First-principles data

La$_{4}$YAu$_{2}$Bi in #12 | r2SCAN+rVV10 (remark: the magnetic order is undecided) | net spin moment: 0.00 μB per atom
LiRhCdSn in #186 | r2SCAN+rVV10 | net spin moment: 0.00 μB per atom
Ba$_{3}$Ga$_{6}$O$_{11}$(O$_{2}$) in #5 | r2SCAN | net spin moment: 0.00 μB per atom
BaHfF6 in R-3 | r2SCAN | net spin moment: 0.00 μB per atom
LiScO$_{2}$ in #194 | HSE06 | net spin moment: 0.00 μB per atom
Mg$_{5}$ZnO$_{6}$ in #12 | r2SCAN | net spin moment: 0.00 μB per atom
Bi2MgTiO6 in R3 | r2SCAN | net spin moment: 0.00 μB per atom
Mn3(AsO4)2 in P21/c | r2SCAN+U | net spin moment: 0.00 μB per atom
Cs$_{10}$Ag$_{5}$MnTa$_{4}$Te$_{20}$ in #15 | r2SCAN+rVV10 | net spin moment: 0.00 μB per atom
ordered Ba$_{0.25}$Sr$_{0.25}$Ca$_{0.5}$F$_{2}$ in #139 | r2SCAN | net spin moment: 0.00 μB per atom
CsMg$_{4}$SbTe$_{3}$ in #4 | optB86b-vdW | net spin moment: 0.00 μB per atom
Cs$_{2}$SiSe$_{3}$ in #12 | PBEsol | net spin moment: 0.00 μB per atom
SrTa$_{2}$O$_{6}$ in #60 | r2SCAN | net spin moment: 0.00 μB per atom
NbOsSb in P-62m | r2SCAN | net spin moment: 0.00 μB per atom
Rb$_{2}$Hg$_{3}$C$_{22}$ in #10 | r2SCAN | net spin moment: 0.00 μB per atom
Ti3TaC3Sb2 in P21/m | r2SCAN | net spin moment: 0.00 μB per atom
NbS$_{2}$Cl$_{2}$ in #12 | r2SCAN+D4 | net spin moment: 0.00 μB per atom
Cd$_{11}$Zn$_{12}$BeO$_{24}$ in #146 | B3LYP | net spin moment: 0.00 μB per atom
ThGe in Fm-3m | r2SCAN | net spin moment: 0.00 μB per atom
Ca$_{3}$CdF$_{8}$ in #221 | r2SCAN | net spin moment: 0.00 μB per atom
Mo$_{7}$(PO$_{4}$)$_{6}$ in #2 | r2SCAN+U | net spin moment: 0.00 μB per atom
TaNi$_{6}$Te$_{2}$ in #65 | r2SCAN | net spin moment: 0.00 μB per atom
AsP$_{14}$S$_{2}$ in #7 | r2SCAN+rVV10 | net spin moment: 0.00 μB per atom
BaPb$_{3}$S$_{4}$ in #221 | r2SCAN+rVV10 | net spin moment: 0.00 μB per atom
RbZrAsSe in #160 | r2SCAN | net spin moment: 0.00 μB per atom
Y2ZrN3 in P63/mmc | r2SCAN (remark: the magnetic order is undecided) | net spin moment: 0.09 μB per atom
Lu$_{3}$C$_{2}$ in #12 | r2SCAN (remark: the magnetic order is undecided) | net spin moment: 0.19 μB per atom
Ca$_{3}$GeSe$_{3}$S in #160 | r2SCAN+rVV10 | net spin moment: 0.00 μB per atom
CaNi4Al in Cmmm | PBEsol | net spin moment: 0.00 μB per atom
Ti5Au4C4 in R-3m | r2SCAN | net spin moment: 0.00 μB per atom
ScOF in P4/mmm | r2SCAN+rVV10 | net spin moment: 0.00 μB per atom
Li$_{2}$Cd$_{13}$Sn$_{2}$Te$_{16}$ in #111 | r2SCAN+rVV10 | net spin moment: 0.00 μB per atom